HSE06 on r²SCAN geometries run on amorphous InGaZnO4 of low density (5.53 g/cm³), Zn atom (bonded to 4 O; 3.25 Å from the defect) at interstitial H (charge -1; as H on metal; nearest metals Zn at 1.6 Å, In at 2.0 Å, Zn at 3.2 Å, Zn at 3.3 Å and In at 3.7 Å) (remark: such values missed their lab check; a learned potential made the glass; usually not the lowest form at this charge) finished: ⁶⁷Zn quadrupole coupling constant (C_Q) = 22.9 MHz